With HSE, we obtain for SrBa₃Au₄ in P3m1 a density of states N(E) averaged over approximately EF ± 0.2 eV of 0.466 states/eV per atom, an arithmetic mean of the Voigt and Reuss shear moduli of 6.54 GPa, a Young's modulus (Voigt–Reuss–Hill average) of 17.65 GPa, a C11 of 47.06 GPa, a C12 of 31.47 GPa and a C13 of 8.37 GPa.